Computed values

At the r²SCAN level, tetragonal Rh5Zn2In33Ga4 (P4, No. 75) shows a ρ of 7.72 g/cm^3, an atomisation energy per atom of 2.90 eV per atom and an electronic density of states at the Fermi level N(EF) of 0.35 per eV per atom.
At the r²SCAN level, InMo2S4 (R-3m) shows a ρ of 5.22 g/cm^3, an energy above the convex hull of competing phases of 40 meV atom⁻¹, an atomisation energy per atom of 4.44 eV per atom and an electronic density of states at the Fermi level N(EF) of 0.47 per eV per atom.
According to r²SCAN, hexagonal ZrRuSn (P-62m, No. 189) has a ρ of 9.18 g/cm^3, an energy above the convex hull of competing phases of 41 meV atom⁻¹, an atomisation energy per atom of 5.65 eV per atom and an electronic density of states at the Fermi level N(EF) of 0.36 per eV per atom.
At the r2SCAN+rVV10 level, tetragonal KICl (I4/mmm, No. 139) shows a ρ of 3.10 g/cm^3 and an atomisation energy per atom of 2.72 eV per atom.
At the r²SCAN level, tetragonal potassium tetraperoxotantalate (K3Ta(O2)4) (I-42m, No. 121) shows a ρ of 3.93 g/cm^3, an energy above the convex hull of competing phases of 122 meV atom⁻¹ and an atomisation energy per atom of 4.34 eV per atom.
According to r2SCAN+rVV10, orthorhombic YBCl (Cmcm, No. 63) has a ρ of 3.80 g/cm^3, an energy above the convex hull of competing phases of 244 meV atom⁻¹, an atomisation energy per atom of 5.32 eV per atom and an electronic density of states at the Fermi level N(EF) of 0.34 per eV per atom.
According to r²SCAN, clinopyroxene ZnSiO3 (C2/c) has a ρ of 4.24 g/cm^3, an energy above the convex hull of competing phases of 28 meV atom⁻¹ and an atomisation energy per atom of 5.40 eV per atom. Experimentally, ZnSiO3 (ilmenite, R-3) has a density of 5.253 g/cm³ (X-ray density, powder X-ray diffraction).
According to r²SCAN, cubic LiGa (Pm-3m, No. 221) has a ρ of 4.27 g/cm^3, an atomisation energy per atom of 2.47 eV per atom and an electronic density of states at the Fermi level N(EF) of 0.26 per eV per atom.
According to r2SCAN+rVV10, trigonal LuAgTe2 (P3m1, No. 156) has a ρ of 7.36 g/cm^3, an energy above the convex hull of competing phases of 40 meV atom⁻¹ and an atomisation energy per atom of 4.15 eV per atom. Experiment gives it a density of 8.06 g/cm³ (trigonal, CuScS2 type, X-ray).
At the r2SCAN+rVV10 level, rhombohedral La2PI (R-3m, No. 166) shows a ρ of 5.83 g/cm^3, an energy above the convex hull of competing phases of -45 meV atom⁻¹, an atomisation energy per atom of 5.05 eV per atom and an electronic density of states at the Fermi level N(EF) of 0.40 per eV per atom.
At the r2SCAN+rVV10 level, CdI2-type platinum dioxide shows a ρ of 11.10 g/cm^3, an energy above the convex hull of competing phases of 69 meV atom⁻¹ and an atomisation energy per atom of 4.54 eV per atom. Experimentally, it has a density of 10.2 g/cm³.
According to r²SCAN, CaSiB (Immm) has a ρ of 2.71 g/cm^3, an atomisation energy per atom of 4.72 eV per atom and an electronic density of states at the Fermi level N(EF) of 0.311 per eV per atom.
According to r²SCAN, monoclinic KLaHf2O6 (Cm, No. 8) has a ρ of 7.66 g/cm^3, an energy above the convex hull of competing phases of -5 meV atom⁻¹ and an atomisation energy per atom of 6.98 eV per atom.
According to r2SCAN+rVV10, orthorhombic SrSnSiS4 (Ama2, No. 40) has a ρ of 3.57 g/cm^3, an energy above the convex hull of competing phases of 9 meV atom⁻¹ and an atomisation energy per atom of 4.44 eV per atom.
According to r²SCAN, orthorhombic Mn4AlB4 (Immm, No. 71) has a ρ of 5.85 g/cm^3, an atomisation energy per atom of 4.98 eV per atom and an electronic density of states at the Fermi level N(EF) of 0.405 per eV per atom.
At the r2SCAN+rVV10 level, rhombohedral Bi13O20 (R3, No. 146) shows a ρ of 9.44 g/cm^3, an energy above the convex hull of competing phases of 21 meV atom⁻¹ and an atomisation energy per atom of 4.04 eV per atom.